Calculated properties

BiSbSeTe2, nanosheet by rSCAN (remark: doubtful) → VBM depth below vacuum 5.25 eV
Sn3ZrS8, nanosheet by PBEsol → VBM depth below vacuum 6.55 eV
MoWS3Se, nanosheet by PBEsol (remark: doubtful) → VBM depth below vacuum 5.47 eV
GeSe, nanosheet by r2SCAN (remark: doubtful) → VBM depth below vacuum 6.27 eV
Bi2Br3I3, nanosheet, +4.8% uniaxial strain in its plane, at right angles to a shortest lattice vector by r2SCAN (remark: doubtful) → VBM depth below vacuum 7.06 eV
WSSe, nanosheet by PBE → VBM depth below vacuum 5.36 eV
MoS2, nanosheet, on the lattice of MoSe2 by HSE06 → VBM depth below vacuum 6.16 eV
Pt2SSe3, nanosheet, +1.2% biaxial strain in its plane by PBE (remark: doubtful) → VBM depth below vacuum 5.95 eV